First-principles data

CuPt-ordered GaP0.5As0.5 in R3m, no. 160, at a pressure of 2 GPa / GGA-PBEsol / electron effective mass m*: 0.12 m_0
Be3Mg3SeTe5 in P3m1, no. 156 / HSEsol / electron effective mass m*: 0.43 m_0
Mo2SnS2Se4 in P3m1 / HSE (remark: doubtful: the gap is so narrow that the bands may be inverted) / electron effective mass m*: 0.65 m_0
FeNb2S6 in Cm, no. 8, uniaxial strain ε = -1.6% along [010] / DFT-LDA (remark: doubtful) / electron effective mass m*: 0.50 m_0
CaSeF in C2/m, no. 12 / GGA-PBEsol / electron effective mass m*: 0.69 m_0
Be2Zn2STe3 in Pmm2, at 1 GPa / r²SCAN / electron effective mass m*: 0.36 m_0
ordered Be2MgSe0.5Te2.5 in Cm, no. 8, at a pressure of 2 GPa / r²SCAN (remark: doubtful) / electron effective mass m*: 0.37 m_0
SrCaS2O8 in R-3, +0.8% uniaxial strain along [0001] / WC / electron effective mass m*: 0.50 m_0
HfZrPtS3Se3 in Cm, no. 8 / r²SCAN / electron effective mass m*: 0.86 m_0
Na3TeF in Pm-3m, no. 221, ε_biax = +1.5% in the (001) plane, all other strains zero / revTPSS / electron effective mass m*: 0.24 m_0
Mg2HfZrN4 in P2/m, -1% biaxial strain in the (001) plane / MGGAC (remark: doubtful) / electron effective mass m*: 0.38 m_0
wurtzite CdS in P63mc, -0.5% uniaxial strain along [1-100] / rSCAN / electron effective mass m*: 0.14 m_0 [lab value: unstrained CdS (P63mc): electron mass 0.21 m_e (average weighted mass)]
BaSr2ZnTe4 in P2/m, no. 10 / optB88-vdW / electron effective mass m*: 0.10 m_0
CsSr2BiO5 in Immm, no. 71 / LAK / electron effective mass m*: 0.56 m_0
SbNO in I2_12_12_1, no. 24 / r2SCAN+D3(BJ) / electron effective mass m*: 0.46 m_0
C4H10N2O2 in Pnma / HSE06+D3 / electron effective mass m*: 2.10 m_0
C10H6B2F4N4 in C2/m, no. 12, at a pressure of 2 GPa / r2SCAN+rVV10 / electron effective mass m*: 3.44 m_0
monoclinic benzene (C6H6) in P21/c / rVV10 / electron effective mass m*: 1.41 m_0
ordered Cs0.5Rb1.5PdH4 in P-4, no. 81, at a pressure of 2 GPa / DFT-LDA / electron effective mass m*: 1.02 m_0
CsKLiSb in P2_1/m, no. 11 / HSE / electron effective mass m*: 0.21 m_0
BiNO2F6 in Cmmm / HLE17 (remark: doubtful) / electron effective mass m*: 8.04 m_0
C7H5Br2NO2 in P-1, no. 2 / r2SCAN+D3(BJ) (remark: doubtful) / electron effective mass m*: 5.60 m_0
MgIn2SiN4 in I-42m, +2.4% biaxial strain in the (001) plane, other dimensions held / MS0 / electron effective mass m*: 0.18 m_0
ilmenite-type ZnGeO3 in R-3, no. 148 / r²SCAN / electron effective mass m*: 0.25 m_0
RuFeP4 in P2/m, no. 10, under biaxial strain of +1% in the (001) plane / r2SCAN+rVV10 / electron effective mass m*: 1.15 m_0
SrCdTi2N4 in P4mm, no. 99 / r2SCAN-L / electron effective mass m*: 0.40 m_0
Na2TlBr3 in Immm, no. 71 / mBEEF / electron effective mass m*: 0.80 m_0
BaGe3O4 in P-62c / GGA-PBEsol / electron effective mass m*: 0.51 m_0
LaTaO4 in I4_1/a, no. 88 / GGA-PBEsol / electron effective mass m*: 2.01 m_0
MgCdS2 in P3m1, on the lattice of MgZnS2 / rMS-RPBEl / electron effective mass m*: 0.23 m_0
InSeS in C2/m / DFT-LDA (remark: doubtful) / electron effective mass m*: 0.27 m_0
MgAg2SnSe4 in I-42m, no. 121 / mBJ / electron effective mass m*: 0.21 m_0